First-principles data

| Compound | Space group | Case | Method | Remark | Result | experiment |
|---|---|---|---|---|---|---|
| Co3NiSi8 | C2/m, monoclinic | -1.2% uniaxial deformation along [001] | DFT-PBEsol | - | mean atomic volume 13 Å^3/atom | - |
| L12 Ni3Pt | - | - | DFT-PBEsol | - | crystallographic density Dx 13.20 g/cm^3; mean nearest-neighbour distance 2.546 Å; lattice parameter along the a axis 3.601 Å; average of the 12 shortest interatomic distances from the Pt site 2.546 Å | a = 3.65 Å (L1_2) |
| VMnC | I-4m2, tetragonal | - | DFT-PBEsol | - | E_form -0.2 eV atom⁻¹ | - |
| MgZnGe2O6 | Cm, monoclinic | - | rSCAN | - | theoretical band gap 1.0 eV | - |
| CsNaPb2Cl6 | P4/mmm, tetragonal | - | DFT-PBEsol | without LO-TO splitting | highest phonon wavenumber at q = 0 (without LO–TO splitting) 257 cm⁻¹ | - |
| Rb3CoNi2F9 | P63/mmc, hexagonal | - | PBE+U | - | mean atomic volume 15 Å^3/atom | - |
| RuNb2N3 | P-3m1, trigonal | - | DFT-PBEsol | - | N(E) within ~0.2 eV of EF 0.359 states/eV per atom | - |
| HfRu2IrO8 | Pmmm, orthorhombic | - | DFT-PBEsol | - | N(E) within ~0.4 eV of EF 0.573 states/eV per atom | - |
| Tl2Ba2CuO6 | Cmce | -1.6% biaxial strain in the (001) plane | DFT-PBE | doubtful | perpendicular strain ε⊥ along the (001) normal 1.358 % | - |
| WVSeTe3 | P3m1, trigonal | -1.2% (0001) biaxial strain | DFT-r2SCAN | - | net magnetization 0.2 μB per atom | - |
| NbMo3C2N2 | Pm, monoclinic | - | PET-MAD-S 1.6 (machine-learned potential) | - | polycrystalline shear modulus in the Voigt-Reuss-Hill approximation 180.2 GPa; E_VRH 448.7 GPa; Poisson's ratio from the Hill-averaged bulk and shear moduli 0.245; vL (polycrystal) 7.944 km/s; aggregate shear-wave velocity VS 4.619 km/s; θD from the mean sound velocity 693.8 K | - |
| MoSeS | P-3m1 | +2.4% biaxial strain in the (0001) plane | PBE+D3(BJ) | - | mean atomic volume 19 Å^3/atom | - |